PBEsol run on KLiCdSe2 [I-4m2, #119] finished: m_h* (harmonic average over directions) = 0.427 m0, polycrystalline shear modulus in the Voigt-Reuss-Hill approximation = 10.33 GPa, E_VRH = 27.19 GPa, elastic stiffness coefficient c11 = 58.72 GPa, elastic stiffness coefficient c12 = 8.34 GPa
HSE12s run on RhPt3 [Pmmm] finished: theoretical band gap = 0.0 eV
PBEsol run on Ti3Ta [Cmcm, #63] finished: E_f = 0.1 eV/atom
EV93 run on cubic ruthenium ditelluride, at 3 GPa finished: theoretical minimum direct band gap = 0.475 eV
PBEsol run on BaCdS2O8 [R-3] finished: E_f = -1.9 eV/atom
HISS+SOC run on InAlP2 [I-42d, #122], -1.5% biaxial strain in the (001) plane finished: V/N = 22 A^3/atom
PET-MAD-S 1.6 (machine-learned potential) run on Na2HfF6 (sodium hexafluorohafnate) [P-31m, #162] finished: elastic stiffness coefficient c44 = 40.95 GPa, ν_VRH = 0.280, longitudinal acoustic velocity (polycrystalline average) = 4.243 km s⁻¹, aggregate shear-wave velocity V_S = 2.344 km s⁻¹, θ_D^el = 325.4 K
HSE06 run on BaSrSc2Te6 [Cm, #8] (remark: doubtful: it includes the strain energy of another functional's geometry) finished: ΔE_mix vs. C2/m BaScTe3 and C2/m SrScTe3 = -0.792 meV atom⁻¹